DFT results

Formula & Space group & Case & Functional & Remark & Result \\
\hline
Si & - & substitutional Al complexed with substitutional Au, spin-polarized, total moment 2 μB at charge state 0 and 1 μB at charge state -1 & HISS & the spin is unsure; such values missed their lab check & relaxation energy (charge 0, from the geometry of charge -1) 0.17 eV; Huang Rhys factor (charge 0, from the geometry of charge -1) 10; effective phonon energy (charge 0, along the 0/-1 configuration coordinate) 16 meV; relaxation energy (charge -1, from the geometry of charge 0) 0.16 eV; Huang Rhys factor (charge -1, from the geometry of charge 0) 10; effective phonon energy (charge -1, along the 0/-1 configuration coordinate) 16 meV \\
monoclinic ZrO2 & P21/c & Si on Zr's site, net spin 0 μB at charge 0 and 1 μB at charge -1, in a metastable form at charge -1 & DD-r2SCAN & such values missed their lab check & relaxation energy (charge 0, from the geometry of charge -1) 0.95 eV; Huang Rhys factor (charge 0, from the geometry of charge -1) 21; effective phonon energy (charge 0, along the 0/-1 configuration coordinate) 38 meV; effective phonon energy (charge -1, along the 0/-1 configuration coordinate) 37 meV \\
β-Si3N4 & P63/m & Hg on Si's site, net spin 1 μB at charge -1 and 0 μB at charge -2 & HSE06 hybrid DFT & such values missed their lab check & relaxation energy (charge -1, from the geometry of charge -2) 0.53 eV; Huang Rhys factor (charge -1, from the geometry of charge -2) 7.4; effective phonon energy (charge -1, along the -1/-2 configuration coordinate) 55 meV; relaxation energy (charge -2, from the geometry of charge -1) 0.57 eV; Huang Rhys factor (charge -2, from the geometry of charge -1) 7.7; effective phonon energy (charge -2, along the -1/-2 configuration coordinate) 60 meV \\
HfO₂ & Pca2₁ & Hf vacancy, net magnetization 0 μB (q = -2), 1 μB (q = -3), metastable geometry for q = -2 & HSE06 hybrid DFT & a lower electronic state was found; one charge is never the lowest (negative U); such values missed their lab check & relaxation energy (charge -2, from the geometry of charge -3) 2.21 eV; relaxation energy (charge -3, from the geometry of charge -2) 4.63 eV \\
ordered Hf₀.₅Zr₀.₅O₂ & Pc & Mg incorporated on the Hf sublattice, spin-polarized, total moment 0 μB at charge state 0 and 1 μB at charge state -1 & HISS & the same atoms are lower as another defect; one charge is never the lowest (negative U); from an extrapolated curve; such values missed their lab check & relaxation energy (charge 0, from the geometry of charge -1) 3.83 eV; relaxation energy (charge -1, from the geometry of charge 0) 4.91 eV \\
beta-Ga₂O₃ & - & N at an interstitial site, net magnetization 0 μB (q = +3), 1 μB (q = +2), metastable geometry for q = +3 & DD-r2SCAN & the same atoms are lower as another defect; such values missed their lab check & relaxation energy (charge +3, from the geometry of charge +2) 1.62 eV; Huang Rhys factor (charge +3, from the geometry of charge +2) 41; effective phonon energy (charge +3, along the +3/+2 configuration coordinate) 36 meV; relaxation energy (charge +2, from the geometry of charge +3) 1.76 eV; Huang Rhys factor (charge +2, from the geometry of charge +3) 41; effective phonon energy (charge +2, along the +3/+2 configuration coordinate) 40 meV \\
4H-SiC & P6₃mc & F incorporated on the C sublattice complexed with a Si vacancy, Si at the h site, C at the k site, total moment 2 μB for q = +1 and 1 μB for q = 0, metastable geometry for q = 0 & HISS & such values missed their lab check & relaxation energy (charge +1, from the geometry of charge 0) 0.40 eV; Huang Rhys factor (charge +1, from the geometry of charge 0) 6.7; effective phonon energy (charge +1, along the +1/0 configuration coordinate) 51 meV; relaxation energy (charge 0, from the geometry of charge +1) 0.46 eV; Huang Rhys factor (charge 0, from the geometry of charge +1) 6.6; effective phonon energy (charge 0, along the +1/0 configuration coordinate) 64 meV \\
ZnO & - & N at an interstitial site, spin-polarized, total moment 0 μB at charge state +3 and 1 μB at charge state +2 & DD-r2SCAN & the same atoms are lower as another defect; one charge is never the lowest (negative U); such values missed their lab check & relaxation energy (charge +3, from the geometry of charge +2) 1.51 eV; Huang Rhys factor (charge +3, from the geometry of charge +2) 57; effective phonon energy (charge +3, along the +3/+2 configuration coordinate) 24 meV; relaxation energy (charge +2, from the geometry of charge +3) 1.62 eV; Huang Rhys factor (charge +2, from the geometry of charge +3) 62; effective phonon energy (charge +2, along the +3/+2 configuration coordinate) 24 meV \\
α-quartz SiO₂ & P3₂21 & C incorporated on the O sublattice, net magnetization 1 μB (q = +1), 2 μB (q = 0), metastable geometry for q = 0 & HISS & one charge is never the lowest (negative U); such values missed their lab check & relaxation energy (charge +1, from the geometry of charge 0) 2.60 eV \\
GaN & - & Ni at an interstitial site, spin-polarized, total moment 1 μB at charge state +1 and 0 μB at charge state 0 & r2SCAN meta-GGA & such values missed their lab check & relaxation energy (charge +1, from the geometry of charge 0) 0.69 eV; Huang Rhys factor (charge +1, from the geometry of charge 0) 24; effective phonon energy (charge +1, along the +1/0 configuration coordinate) 24 meV; relaxation energy (charge 0, from the geometry of charge +1) 0.66 eV; Huang Rhys factor (charge 0, from the geometry of charge +1) 20; effective phonon energy (charge 0, along the +1/0 configuration coordinate) 28 meV \\
cubic In₂O₃ & - & Ni incorporated on the In sublattice, In site with O coordination number 6 and average bond distance 2.18 Å, supercell moment 0 μB for charge +1, 1 μB for charge 0 & r2SCAN meta-GGA & such values missed their lab check & relaxation energy (charge +1, from the geometry of charge 0) 0.85 eV; Huang Rhys factor (charge +1, from the geometry of charge 0) 19; effective phonon energy (charge +1, along the +1/0 configuration coordinate) 40 meV; relaxation energy (charge 0, from the geometry of charge +1) 0.88 eV; Huang Rhys factor (charge 0, from the geometry of charge +1) 22; effective phonon energy (charge 0, along the +1/0 configuration coordinate) 35 meV \\
GaSb & - & C at an interstitial site & DD-RSH-CAM & an unsure finite-size correction; a lower state may be missing; not converged with the cell's size; unreliable, as a larger cell changes the relaxation energy greatly; this method missed its lab check on levels & relaxation energy (hole capture at charge -1) 0.81 eV; mean phonon energy (hole capture at charge -1) 16 meV \\
zircon-type HfSiO₄ & - & O vacancy, spin-polarized, total moment 1 μB at charge state -1 and 0 μB at charge state -2 & HISS & one charge is never the lowest (negative U); the spin is unsure; a lower electronic state was found; such values missed their lab check & relaxation energy (charge -1, from the geometry of charge -2) 1.09 eV; Huang Rhys factor (charge -1, from the geometry of charge -2) 37; effective phonon energy (charge -1, along the -1/-2 configuration coordinate) 23 meV; relaxation energy (charge -2, from the geometry of charge -1) 1.11 eV; Huang Rhys factor (charge -2, from the geometry of charge -1) 34; effective phonon energy (charge -2, along the -1/-2 configuration coordinate) 26 meV \\
zinc-blende SiGe & F-43m & vacancy of Ge, an ordered alloy, net spin 2 μB at charge -2 and 1 μB at charge -3 & HISS & the same atoms are lower as another defect; the spin is unsure; it has rearranged away from the named sites; such values missed their lab check & relaxation energy (charge -3, from the geometry of charge -2) 0.98 eV \\
sapphire (Al₂O₃) & - & Hf incorporated on the Al sublattice, spin-polarized, total moment 0 μB at charge state -1 and 1 μB at charge state -2 & DD-r2SCAN & such values missed their lab check & relaxation energy (charge -1, from the geometry of charge -2) 1.53 eV; Huang Rhys factor (charge -1, from the geometry of charge -2) 30; effective phonon energy (charge -1, along the -1/-2 configuration coordinate) 43 meV; relaxation energy (charge -2, from the geometry of charge -1) 1.18 eV; Huang Rhys factor (charge -2, from the geometry of charge -1) 24; effective phonon energy (charge -2, along the -1/-2 configuration coordinate) 38 meV \\
AlN & - & Be incorporated on the Al sublattice complexed with an Al vacancy, spin-polarized, total moment 0 μB at charge state 0 and 1 μB at charge state -1 & HSE06 hybrid DFT & the spin is unsure; may be a broken-symmetry spin state; such values missed their lab check & relaxation energy (charge 0, from the geometry of charge -1) 0.70 eV; Huang Rhys factor (charge 0, from the geometry of charge -1) 11; effective phonon energy (charge 0, along the 0/-1 configuration coordinate) 52 meV; relaxation energy (charge -1, from the geometry of charge 0) 0.54 eV; Huang Rhys factor (charge -1, from the geometry of charge 0) 8.7; effective phonon energy (charge -1, along the 0/-1 configuration coordinate) 48 meV \\